First-principles data

## ZnPt2Sc (I4/mmm)
PET-MAD-S 1.6 (machine-learned potential) results
K0: 160 GPa

## In2Ag (Fm-3m)
r²SCAN results
K0: 54 GPa

## Zr2Sc2Si3GeAs4 (Fmm2)
GGA-PBEsol results
K0: 109 GPa

## ZnSr3N (Pm-3m)
SevenNet-0 (machine-learned potential) results
K0: 38 GPa

## TiAgAl2 (P4/mmm)
r²SCAN results
K0: 117 GPa

## MgIn2 (I4/mcm)
GGA-PBEsol results
K0: 41 GPa

## SrCaMgAsP (Cmc21)
PET-OMAD-S (machine-learned potential) results
K0: 44 GPa

## TlLaO3 (P6_3/mmc)
SevenNet-0 (machine-learned potential) results
K0: 103 GPa

## In2GdRbI6 (R3)
r²SCAN results
K0: 11 GPa

## Cu2ZnCl4 (I-42m)
MACE-MPA-0+D3(BJ) (machine-learned potential) results
K0: 27 GPa

## InPdNiSc (F-43m)
HSE results
K0: 127 GPa

## Cd2HgMgS4 (R3m)
PET-OMat-S (machine-learned potential) results
K0: 53 GPa